DFT results

monoclinic Cd2Te3O9 [#14] / r²SCAN+rVV10 / G-modulus 44 GPa / elastic modulus 113 GPa
CuMnHfS4 [Imma] / r²SCAN / G-modulus 34 GPa / elastic modulus 89 GPa
tetragonal Ca3EuO4 [#123] / r²SCAN / G-modulus 77 GPa / elastic modulus 188 GPa
hexagonal NdMgHg [#189] / r²SCAN / G-modulus 26 GPa / elastic modulus 67 GPa
Ba2CaMoO6 [Fm-3m] / r²SCAN / G-modulus 68 GPa / elastic modulus 173 GPa
Cu8Si [I4/mmm] / r²SCAN / G-modulus 53 GPa / elastic modulus 144 GPa
rhombohedral Ca2Zn7 [#166] / r²SCAN / G-modulus 43 GPa / elastic modulus 106 GPa
tetragonal KLiSe [#129] / r²SCAN+rVV10 / G-modulus 17 GPa / elastic modulus 42 GPa